DFT results

Ru-site Ta in the Σ5 (310)/[001] symmetric tilt GB of RuAl with the CsCl structure, 1.18 solute atoms per nm² by RPBE (remark: not checked against measurements) → energy of segregation from the same kind of site in bulk RuAl to the most stable site (negative if bound) -1.31 eV